When bis(ethylcyclopentadienyl)ruthenium adsorbed on a full inhibitor layer of hexanethiol (bound by HexSH → C6H13S* + ½ H2; 5.7 per nm²), less one molecule per cell, on bare Ru(0001) (1.57 nm² cell) is calculated with rev-vdW-DF2//r2SCAN+rVV10 (remark: not checked against measurements), the ΔE_ads for the molecularly adsorbed state (negative = stable) is -0.57 eV.
We ran r2SCAN+rVV10 on the reaction MoO2Br* + H2 → MoHO2* + HBr on amorphous Ta2O5 with 4.7 OH per nm², carrying the product of O-H* + MoO2Br2 → O-MoO2Br* + HBr (1.27 nm² cell) (remark: one patch of a glass that a learned potential made; the precursor's own reaction is doubtful; the slab has a lower form) and found that its H–Br separation at the saddle point for the bond that forms is 1.72 Å, its Mo–H separation at the saddle point for the bond that forms is 1.85 Å, its H-H distance at the transition state, for a bond that the reaction breaks is 1.00 Å, its dTS(Mo–Br) of the bond cleaved in the reaction is 3.07 Å, its lower bound for the imaginary normal-mode frequency of the first-order saddle point is 280 1/cm and its ZPE correction to the transition-state energy, relative to the separated reactants is 0.08 eV.
When Mo(CO)6 adsorbed on a full inhibitor layer of butanoic acid (bound by nPrCOOH → C4H7O2* + ½ H2; 5.6 per nm²), less one molecule per cell, on clean TiN (100) facet (supercell area of 1.78 nm²) is calculated with optB88-vdW//r2SCAN+rVV10 (remark: not checked against measurements), the ΔE_ads for the molecularly adsorbed state (negative = stable) is -0.55 eV.
When the reaction C2H2N3* + H2O → triazole + OH* at a full inhibitor layer of 1,2,4-triazole (bound by triazole → C2H2N3* + ½ H2; 5.4 per nm²) on pristine Cu(111) (supercell area of 1.48 nm²) is calculated with optB88-vdW//r2SCAN+rVV10 (remark: r2SCAN+rVV10 missed its lab check on layers' densities and losses), the overall reaction energy, separated reactants to separated products is 0.52 eV.
We ran transition-state theory on optB88-vdW//r2SCAN+rVV10 on triisobutylaluminium adsorbed on a full inhibitor layer of butanethiol (bound by BuSH → C4H9S* + ½ H2; 5.9 per nm²), less one molecule per cell, on pristine Mo(110) (supercell area of 1.54 nm²) (remark: not checked against measurements; with estimated vibrations) and found that its log10(k_des/s⁻¹) for molecular desorption at 150 °C is 9.0, its log10(k_des/s⁻¹) for molecular desorption at 250 °C is 11.0 and its log10(k_des/s⁻¹) for molecular desorption at 350 °C is 12.4.
We ran rev-vdW-DF2//r2SCAN+rVV10 on the reaction [C6H5O3P]H* + Ru(EtCp)2 → [C6H5O3P]Ru(EtCp)* + EtCpH (Ru(EtCp)2 = bis(ethylcyclopentadienyl)ruthenium) at a full inhibitor layer of phenylphosphonic acid (bound by PhPO3H2 + OH* → PC6H6O3* + H2O; 3.4 per nm²), less one molecule per cell, on non-crystalline SiO2 with 4.1 surface OH groups per square nanometer (supercell area of 1.45 nm²) (remark: not checked against measurements; an unconfirmed saddle; one patch of a glass that a learned potential made; the slab has a lower form) and found that its transition-state energy referenced to the reactants at infinite separation is 1.75 eV and its surface reaction barrier starting from the adsorbed state is 2.51 eV.
We ran r2SCAN+rVV10 on the reaction Mo(CO)2(NO)* + H2 → Mo(CO)(NO)(H2)* + CO on β-Si3N4(0001) with 6.0 OH and 6.0 NH per nm², carrying the product of O-H* + Mo(MeCp)(CO)2(NO) → O-Mo(CO)2(NO)* + MeCpH (supercell area of 1.50 nm²) (remark: not checked against measurements; the precursor's own reaction is doubtful; the slab has a lower form) and found that its ΔEr for forming the adsorbed products from the non-interacting reactants is 1.09 eV, its overall reaction energy, separated reactants to separated products is 1.27 eV and its desorption energy E_des of the gas-phase product is 0.18 eV.
When tricarbonyl(trimethylenemethane)ruthenium adsorbed on a full inhibitor layer of (dimethylamino)trimethylsilane (bound by SiMe3(NMe2) + H* → SiC3H9* + C2H7N; 2.3 per nm²) on rutile SnO2(110) with 4.7 nm⁻² terminal OH and 4.7 nm⁻² bridging OH (1.29 nm² slab cell, gas phase at 10 Pa) is calculated with transition-state theory on optB88-vdW//r2SCAN+rVV10 (remark: not checked against measurements; sensitive to the slab's thickness; with estimated vibrations), the log10 of the equilibrium fractional coverage by the intact molecule at 250 °C, ignoring reactions is -9.5.
When the reaction O-H* + ZnEt2 → O-ZnEt* + C2H6 (ZnEt2 = diethylzinc) at a full inhibitor layer of butanethiol (bound by BuSH + OH* → C4H9S* + H2O; 3.3 per nm²) on non-crystalline HfO2 with 6.7 surface OH groups per square nanometer (supercell area of 1.19 nm²) is calculated with ωB97M-V//r2SCAN+rVV10 (remark: not checked against measurements; one patch of a glass that a learned potential made), the transition-state energy referenced to the reactants at infinite separation is -0.17 eV, the surface reaction barrier starting from the adsorbed state is 0.60 eV, the transition-state energy difference between the inhibited and uninhibited surfaces (inhibited − uninhibited, each at its best site) is 0.09 eV, the ΔEr for forming the adsorbed products from the non-interacting reactants is -1.81 eV and the overall reaction energy, separated reactants to separated products is -1.58 eV.
We ran HSE06-D3(BJ)//r2SCAN+rVV10 on the reaction [C4H9S]* + Ru(tmm)(CO)3 → [C4H9S]Ru(tmm)(CO)2* + CO (Ru(tmm)(CO)3 = tricarbonyl(trimethylenemethane)ruthenium) at a full inhibitor layer of butanethiol (bound by BuSH + NH2* → C4H9S* + NH3; 3.4 per nm²) on Si(100)-(2×1):NH2,H (one pair per dimer, NH2 confined to one side of the dimer row) (supercell area of 1.18 nm²) (remark: not checked against measurements) and found that its ΔEr for forming the adsorbed products from the non-interacting reactants is 0.76 eV and its overall reaction energy, separated reactants to separated products is 0.77 eV.
We ran transition-state theory on rev-vdW-DF2//r2SCAN+rVV10 on the reaction Mo(PhEt)(PhEt·H)* + H2 → Mo(PhEt·H)(H2)* + PhEt on amorphous Al2O3 surface with an OH density of 7.2 nm⁻² and chemisorbed O-Mo(PhEt)(PhEt·H)* formed when Mo(PhEt)2 reacts at O-H* with H transferred to one ethylbenzene ligand (2.22 nm² slab cell, gas phase at 10 Pa) (remark: not checked against measurements; a lower path may exist; one patch of a glass that a learned potential made; the adsorbed product is no minimum; the slab has a lower form; with estimated vibrations) and found that its log10 of the site-normalised net rate (s⁻¹) at 150 °C, parallel reactions not considered is -16.2, its log10 of the site-normalised net rate (s⁻¹) at 250 °C, parallel reactions not considered is -11.5, its log10 of the site-normalised net rate (s⁻¹) at 350 °C, parallel reactions not considered is -8.3 and its log10 of the site-normalised net rate (s⁻¹) at 450 °C, parallel reactions not considered is -6.0.
We ran transition-state theory on r2SCAN+rVV10 (no better than guessing on published processes) on the initial uptake of methoxo(methyl)bis(methylcyclopentadienyl)hafnium with no inhibitor on bare Cu(111) versus amorphous InGaZnO4 with 6.9 OH per nm² (precursor at 10 Pa) (remark: this method missed its lab check on sticking probabilities; first steps on ideal surfaces, not a film's selectivity; one patch of a glass that a learned potential made; the limits are for a further step that takes 1 s or no time; the slab has a lower form; this approach missed its lab check on selectivity; uptake on Cu(111) may be too high) and found that its lower bound on the orders of magnitude by which uptake is faster on Cu(111) than on InGaZnO4 at 150 °C is -5.3, its lower bound on the orders of magnitude by which uptake is faster on Cu(111) than on InGaZnO4 at 250 °C is -5.9, its lower bound on the orders of magnitude by which uptake is faster on Cu(111) than on InGaZnO4 at 350 °C is -5.7, its upper limit of log10(R_Cu(111)/R_InGaZnO4) for uptake at 150 °C is -0.1, its upper limit of log10(R_Cu(111)/R_InGaZnO4) for uptake at 250 °C is -0.9 and its upper limit of log10(R_Cu(111)/R_InGaZnO4) for uptake at 350 °C is -1.4.
When the reaction HfCp(NMe2)3 → C11H22HfN3* + H* (by C-H scission; HfCp(NMe2)3 = (cyclopentadienyl)tris(dimethylamido)hafnium) on bare TiC(100) (1.21 nm² cell) is calculated with RPBE//r2SCAN+rVV10 (remark: r2SCAN+rVV10 missed its lab check on barriers), the surface reaction barrier starting from the adsorbed state is 0.83 eV and the transition-state energy referenced to the reactants at infinite separation is 2.60 eV.
When bis(diethylamino)silane adsorbed on a full inhibitor layer of aniline (bound by aniline → C6H6N* + ½ H2; 2.7 per nm²), less one molecule per cell, on bare W(110) (1.48 nm² cell) is calculated with transition-state theory on rev-vdW-DF2//r2SCAN+rVV10 (remark: not checked against measurements; with estimated vibrations), the molecular desorption activation energy from the local Arrhenius slope at 250 °C is 2.10 eV, the log10(k_des/s⁻¹) for molecular desorption at 150 °C is -4.6, the log10(k_des/s⁻¹) for molecular desorption at 250 °C is 0.2 and the log10(k_des/s⁻¹) for molecular desorption at 350 °C is 3.5.
When the reaction C2H5O* + H2O → EtOH + OH* at a full inhibitor layer of ethanol (bound by EtOH + OH* → C2H5O* + H2O; 5.6 per nm²) on Cu2O(100) with 5.6×10¹⁴ cm⁻² bridging OH (copper native oxide model) (1.43 nm² slab cell, gas phase at 10 Pa) is calculated with transition-state theory on r2SCAN+rVV10 (remark: this method missed its lab check on layers' densities and losses), the Arrhenius Ea of the reaction from the adsorbed state at 250 °C is 0.70 eV, the log10 of the prefactor of the reaction from the adsorbed state in s⁻¹ at 250 °C is 11.9, the log k (base 10, k in s⁻¹) for the surface reaction from the adsorbed state at 250 °C is 5.2, the log10(k_−1/s⁻¹) for the reverse step at 250 °C is 10.2 and the decadic logarithm of the reaction probability per incident molecule at 250 °C is -9.2.
We ran transition-state theory on r2SCAN+rVV10 on the reaction [C4H9S]* + CoCp2 → C5H5* + [C4H9S]Co(C5H5) (CoCp2 = bis(cyclopentadienyl)cobalt) at a full inhibitor layer of butanethiol (bound by BuSH → C4H9S* + ½ H2; 6.1 per nm²) on pristine Co(0001) (1.47 nm² slab cell, gas phase at 10 Pa) (remark: not checked against measurements; a structure isn't fully relaxed; an inhibitor lifts off the surface, over an unknown barrier; from a constrained structure, not a true saddle; the final products' energy is unknown; with estimated vibrations) and found that its log10 of the site-normalised net rate (s⁻¹) at 150 °C, parallel reactions not considered is -47.0, its log10 of the site-normalised net rate (s⁻¹) at 250 °C, parallel reactions not considered is -38.2 and its log10 of the site-normalised net rate (s⁻¹) at 350 °C, parallel reactions not considered is -32.3.